Simulation summary

- HfMnRhTi (P4mm), neutral Hf_Ti, 32-atom cell, from the pure elements: MACE-MPA-0 (machine-learned potential) ΔEf 0.09 eV